bare Cu(111) vs. methylated amorphous SiO2 standing in for SiOCH, σ(Si-CH3) = 2.8 nm⁻², σ(OH) = 1.4 nm⁻², initial uptake of RuO4 after the inhibitor bis(dimethylamino)dimethylsilane (100 Pa; a full layer wherever it stays), under 10 Pa of precursor | transition-state theory on r²SCAN+rVV10 (no better than guessing on published processes) (remark: this method missed its lab check on sticking probabilities; first steps on ideal surfaces, not a film's selectivity; one patch of a glass that a learned potential made; the limits are for a further step that takes 1 s or no time; the slab may have a lower form; this approach missed its lab check on selectivity; uptake on Cu(111) may be too high; uptake on SiOCH may be too low) | lower limit of log10 of the uptake rate on Cu(111) over that on SiOCH (250 °C): 1.1 | lower limit of log10 of the uptake rate on Cu(111) over that on SiOCH (350 °C): 1.3 | upper limit of log10 of the uptake rate on Cu(111) over that on SiOCH (250 °C): 3.8 | upper limit of log10 of the uptake rate on Cu(111) over that on SiOCH (350 °C): 5.9